Simulation summary

C2 O1 Sc6 [No. 58] was studied in r2SCAN meta-GGA, where its mean Bader charge (Sc) equals 1.20 e, its mean Bader charge (C) equals -2.55 e and its mean Bader charge (O) equals -1.57 e.

Br3 Pb1 Tl1 [No. 161] was studied in r2SCAN+rVV10, where its electron density of states mass equals 3.9 m_e, its effective density of conduction states at 300 K equals 1.9e+20 per cm³, its distance to the next conduction band equals 0.00 eV, its hole mass equals 0.59 m_e, its hole density of states mass equals 0.57 m_e and its effective density of valence states at 300 K equals 1.1e+19 per cm³.

Sr3Pa2PuP6 [C2/m] was studied in HSE06 hybrid DFT, where its computed band gap equals 0.00 eV.

La6 Ni1 Te2 [No. 189] was studied in r2SCAN+rVV10, where its density equals 7.00 g/cm³.

KNaLiI3 [P21/m] was studied in r2SCAN+rVV10, where its electrons per atom (filled shells, K 3p) equals 6.0, its band centre from the valence band top (filled shells, K 3p) equals -12.69 eV, its electrons per atom (filled shells, I 5p) equals 5.7 and its band centre from the valence band top (filled shells, I 5p) equals -1.03 eV.

Within r2SCAN+rVV10, YSc2Te4 [Cmcm] is found to have an energy of formation of -1.48 eV per atom.

La1 Rh1 [No. 63] was studied in r2SCAN meta-GGA (remark: metallic, and in good metals electrons carry most of the heat), where its electronic thermal conductivity by Wiedemann Franz at 300 K equals 25 W/(m K), its bulk over shear modulus equals 4.11, its longitudinal sound speed equals 3.52 km/s, its transverse sound speed equals 1.51 km/s, its mean sound speed equals 1.71 km/s, its Debye temperature equals 177 K and its minimum lattice thermal conductivity equals 0.44 W/(m K).

Within r2SCAN+U, CoSeO3·2H2O [P21/c] is found to have a mean spins with what they induce (Co) of 3 μB.